Q: What does r2SCAN on r2SCAN+rVV10 geometries give for a C atom (bonded to 2 H, O and C) of intact adsorbed SiMe3(OEt) on hydroxylated monoclinic HfO2(-111) surface (2.3 terminal OH/nm², 2.3 bridging OH/nm²) (coverage 0.76 per nm²)?
A: The initial-state Bader charge of C (no core hole) is 0.48 e, the Bader charge of C with the core hole (hole charge included) is -0.59 e and the gain in QTAIM electron population of the adsorbate due to the core hole (exaggerates the charge transfer) is 0.11.